First-principles data

Substitutional Au on the Li site in LiPt$_{3}$CdZn$_{3}$ in P-4m2 (1 of 4 replaced) was studied in PBE, where its density of states within about 0.4 eV of the Fermi energy equals 0.328 states/eV per atom.
Within PBE, NiPd$_{2}$Co in P-6m2 is found to have a density of states within about 0.4 eV of the Fermi energy of 1.380 states/eV per atom, a spin polarization near the Fermi level of -71.35 % and a largest atomic spin magnetic moment of 1.987 μB.
Within r2SCAN, ordered Ba$_{0.5}$Sr$_{0.5}$Sb$_{3}$ in P4/mmm (remark: doubtful) is found to have a density of states within about 0.4 eV of the Fermi energy of 0.567 states/eV per atom.
NbMoS$_{2}$Se$_{2}$ in P-6m2 was studied in LDA (remark: doubtful), where its density of states within about 0.4 eV of the Fermi energy equals 0.404 states/eV per atom.
Within PBEsol, a substitutional Li impurity in fcc La (1 of 27 replaced) is found to have a density of states within about 0.4 eV of the Fermi energy of 1.548 states/eV per atom.
Within PBE, substitutional Al on the Si site in orthorhombic PtSi (6.25% Al-doped) is found to have a density of states within about 0.4 eV of the Fermi energy of 0.225 states/eV per atom.
Within LAK, substitutional Ge on the As site (site 2 of 2) in NbMoAs$_{2}$ in P-3m1 (1 of 16 replaced) is found to have a density of states within about 0.4 eV of the Fermi energy of 0.438 states/eV per atom.
Neutral antisite Hf on the Ti sublattice (site 1 of 2) in ordered Hf$_{0.25}$Ti$_{0.75}$N in Cmmm (32-atom simulation cell) was studied in rev-vdW-DF2, where its density of states within about 0.4 eV of the Fermi energy equals 0.388 states/eV per atom.
A neutral Se monovacancy (site 3 of 8) in Hf$_{4}$TiS$_{2}$Se$_{8}$ in P3m1 (45-atom simulation cell) was studied in r2SCAN+D3(BJ), where its density of states within about 0.4 eV of the Fermi energy equals 0.212 states/eV per atom.
Within r2SCAN, a neutral Cu vacancy in SrCuSb in P63/mmc (24-atom cell) (remark: doubtful: the average over energy may be far from the value at the Fermi level itself, and can even change the other way) is found to have a density of states within about 0.4 eV of the Fermi energy of 0.160 states/eV per atom.
Within RPBE+SOC, a freestanding sheet of TiSnSe$_{4}$ is found to have a density of states within about 0.4 eV of the Fermi energy of 0.279 states/eV per atom.
Within r2SCAN, a neutral Ta monovacancy (site 1 of 3) in ordered Ta$_{0.5}$Nb$_{0.5}$C in P3 (36-atom simulation cell) is found to have a density of states within about 0.4 eV of the Fermi energy of 0.296 states/eV per atom.
Within PBEsol, a neutral Ni monovacancy (site 1 of 3) in CoNi$_{3}$Si$_{4}$ in Pm (32-atom simulation cell) is found to have a density of states within about 0.4 eV of the Fermi energy of 0.288 states/eV per atom.
Substitutional Ga on the Si site in Ta$_{2}$Si in I4/mcm (1 of 8 replaced) was studied in PBE, where its density of states within about 0.4 eV of the Fermi energy equals 0.597 states/eV per atom.
Substitutional Zr on the Ti site in HfTi$_{2}$N$_{3}$ in P-3m1 (1 of 8 replaced) was studied in PBEsol, where its density of states within about 0.4 eV of the Fermi energy equals 0.357 states/eV per atom.
Substitutional S on the P site (9-fold site) in PdCuP in P-62m (16.7% S-doped) was studied in TPSS, where its density of states within about 0.4 eV of the Fermi energy equals 0.417 states/eV per atom.
Within LDA, a neutral Ti-on-Ga antisite in YTi2Ga4 in I4/mmm (28-atom cell) is found to have a density of states within about 0.4 eV of the Fermi energy of 0.830 states/eV per atom.
Within PBE, bcc Sr is found to have a density of states within about 0.4 eV of the Fermi energy of 1.352 states/eV per atom, a Voigt–Reuss–Hill shear modulus of 6.14 GPa, a Hill-averaged Young's modulus of 15.75 GPa, an elastic tensor component C$_{11}$ of 13.94 GPa, an elastic tensor component C$_{12}$ of 11.19 GPa and an elastic tensor component C$_{44}$ of 14.51 GPa. Experimentally, Sr (Fm-3m) has a shear modulus of 6.03 GPa. Experimentally, Sr (fcc, Fm-3m) has a Young's modulus of 15.69 GPa.
MgScB4 in Pmmm was studied in PBEsol, where its density of states within about 0.4 eV of the Fermi energy equals 0.200 states/eV per atom.
gray antimony (Sb) was studied in MS2 (remark: doubtful), where its density of states within about 0.4 eV of the Fermi energy equals 0.203 states/eV per atom.
Within PW91, a neutral Au monovacancy (site 3 of 3) in Au$_{5}$CuSn$_{6}$ in P-3m1 (36-atom simulation cell) (remark: doubtful) is found to have a density of states within about 0.4 eV of the Fermi energy of 0.349 states/eV per atom.
Within PBE, BaAl$_{2}$Si$_{2}$ in Pnma is found to have a density of states within about 0.4 eV of the Fermi energy of 0.135 states/eV per atom.
CuGaSSe in P3m1 was studied in PBEsol, where its density of states within about 0.4 eV of the Fermi energy equals 0.269 states/eV per atom.
Within LDA, Fe in I4/mmm (biaxially strained by +3% in the (001) plane) is found to have a density of states within about 0.4 eV of the Fermi energy of 1.070 states/eV per atom, a spin polarization near the Fermi level of 29.61 % and a largest atomic spin magnetic moment of 2.175 μB. As measured, unstrained Fe (fcc, Fm-3m) has an ordered moment of 0.7 μB (for Fe, metastable fcc phase).
Within PBE, substitutional B on the N site (next to 3 Mo and 3 W) in TaWMo$_{2}$N$_{4}$ in P3m1 (6.25% B-doped) is found to have a density of states within about 0.4 eV of the Fermi energy of 0.332 states/eV per atom.
Within PBEsol, SrZn$_{2}$Cu$_{3}$ in P6/mmm is found to have a density of states within about 0.4 eV of the Fermi energy of 0.390 states/eV per atom, a highest Γ-point phonon frequency of the simulation cell of 231.5 cm^-1 and a ΔH$_{mix}$ relative to SrCu$_{5}$ (P6/mmm) and SrZn$_{5}$ (P6/mmm) of -22.53 meV per atom.
Substitutional Lu on the Zr site in HfZrTiSe$_{6}$ in P3m1 (1 of 4 replaced) was studied in rev-vdW-DF2, where its density of states within about 0.4 eV of the Fermi energy equals 0.232 states/eV per atom.
Substitutional Ga on the Cu site in Sn$_{3}$CuO$_{4}$ in P4mm (1 of 4 replaced) was studied in LDA, where its density of states within about 0.4 eV of the Fermi energy equals 0.132 states/eV per atom.
ZnZr$_{2}$ in I4/mmm was studied in LDA, where its density of states within about 0.4 eV of the Fermi energy equals 0.978 states/eV per atom.
Neutral antisite Sn on the S sublattice in shandite-type Ni$_{3}$Sn$_{2}$S$_{2}$ (28-atom simulation cell) was studied in optB88-vdW, where its density of states within about 0.4 eV of the Fermi energy equals 0.531 states/eV per atom.
TaNbSe$_{2}$Te$_{2}$ in P-6m2 was studied in r2SCAN+rVV10 (remark: doubtful), where its density of states within about 0.4 eV of the Fermi energy equals 0.760 states/eV per atom.
Within LDA, neutral antisite Ag on the Cd sublattice in LiAg$_{2}$Cd in Fm-3m (32-atom simulation cell) is found to have a density of states within about 0.4 eV of the Fermi energy of 0.310 states/eV per atom.